With PBE0-D3(BJ), we obtain for gaseous Fe(nacnac)3 (nacnac: N,N'-dimethyl-2,4-pentanediiminato) (remark: a ground state's spin is unsure) a shortest Fe-N bond in the coordination sphere of the central atom of 1.954 Å, a longest Fe–N distance from central atom to ligand of 2.047 Å, an IAO atomic charge at the Fe centre of 1.19 e and a Bader charge of the central Fe atom of 1.47 e.
Calculations on gaseous Fe(iPr-amd)⁻ (quintet, anion of: (N,N'-diisopropylacetamidinato)iron) with ωB97X-D3(BJ) yield a shortest center-to-ligand Fe-N distance of 2.172 Å, a center-to-ligand d_max(Fe–N) of 2.180 Å and a N–Fe–N angle of 61 degrees.